Task: estimate the r²SCAN+rVV10 result for Sr₄Ru₂CoNiSi₄ in Aem2.
Answer: calculated band gap 0.00 eV

Q: What does r2SCAN meta-GGA give for NiCu₆Al in P4/mmm?
A: The volume is 11.6 Å³/atom.

Q: What does N12 give for Ba₂NbSnO₆ in P4/mmm?
A: The density of states within about 0.2 eV of the Fermi level is 0.225 states/eV per atom.

Q: What does CHGNet 0.3.0 (machine-learned potential) give for Pb₃SnHf₂O₉ in P4/mmm (at 1.5 GPa)?
A: The volume is 14.1 Å³/atom.

Task: estimate the r2SCAN meta-GGA result for InGaMgSe4 in R3m.
Answer: density 4.805 g/cm³, mean distance to the nearest neighbour 2.524 Å, lattice constant a 4.044 Å, lattice constant c 38.41 Å and mean distance from the Se site to its first shell of neighbours 2.667 Å

Q: What does DFT-LDA give for ZrIrPb in P-62m?
A: The density of states within about 0.2 eV of the Fermi level is 0.215 states/eV per atom.

Q: What does r2SCAN meta-GGA give for MgSn₂Se₃ in C2/c?
A: The volume is 25.4 Å³/atom.

Q: What does r2SCAN meta-GGA give for Ta₄Ni in Fmmm?
A: The density is 15.67 g/cm³, the mean distance to the nearest neighbour is 2.669 Å, the lattice constant a is 3.483 Å, the lattice constant b is 4.409 Å, the lattice constant c is 21.59 Å and the mean distance from the Ta site to its first shell of neighbours is 2.949 Å.

Task: estimate the DFT (PBEsol) result for Hf4Ru3Co in Pmmm.
Answer: longest distance from Co to its first shell of neighbours 2.758 Å

Q: What does PET-OMat-S (machine-learned potential) give for MgHg2Zn2Te5 in C2221?
A: The shear modulus (Hill average) is 16.23 GPa, the Young's modulus (Hill average) is 42.41 GPa, the highest zone-centre vibration of the computed cell is 242.5 cm⁻¹, the energy relative to the I-4m2 order is -0.754 meV/atom, the Poisson's ratio (Hill average) is 0.307 and the longitudinal speed of sound in a polycrystal is 3.131 km/s.

Task: estimate the PET-OMat-S (machine-learned potential) result for ScLuZr₆ in P-6m2.
Answer: shear modulus (Hill average) 44.98 GPa, Young's modulus (Hill average) 113.3 GPa, elastic constant C11 141.7 GPa, elastic constant C12 38.95 GPa, elastic constant C13 47.74 GPa and elastic constant C33 153.8 GPa

Task: estimate the HSE06 hybrid DFT result for PtI₂Br in C2/c.
Answer: calculated band gap 1.06 eV

Q: What does MACE-MPA-0 (machine-learned potential) give for In4Al3As4P3 in R3m (at 1.5 GPa)?
A: The volume is 25.0 Å³/atom.

Task: estimate the DFT (PBEsol) result for MnS (manganese sulfide) in P6₃/mmc.
Answer: density of states within about 0.2 eV of the Fermi level 0.382 states/eV per atom, mean Fermi velocity 2.567 10⁵ m/s and largest spin moment on one atom 2.838 μB
Measurements on MnS (α, Fm-3m) find an ordered moment of 5 μB (for Mn, low temperature, neutron diffraction).

Q: What does TPSS give for W₂Co₃Al in P4/mmm (on the lattice of Ti2Co3Al)?
A: The density of states within about 0.2 eV of the Fermi level is 0.762 states/eV per atom, the spin polarisation near the Fermi level is -9.40 % and the largest spin moment on one atom is 1.577 μB.

Q: What does HSE06+D3 give for C4H3N3 in Pc (+1.5% uniaxial strain along [001])?
A: The calculated band gap is 5.45 eV.